Calculated properties

compound  system  functional  result
sinoite (Si2N2O)  Sb(Si) center, q = 0, S = 1/2, approximately C1 symmetry  HSE06 hybrid DFT  integrated spin density summed over all N sites 0.35 electrons; integrated spin density summed over all O sites 0.25 electrons; integrated spin density summed over all Sb sites 0.38 electrons; integrated spin density summed over all Si sites 0.03 electrons
beta-Si3N4  N(Si) center, q = 0, S = 1/2, approximately C1 symmetry  r²SCAN on HSE06 geometries  integrated spin density summed over all N sites 0.92 electrons; integrated spin density summed over all Si sites 0.08 electrons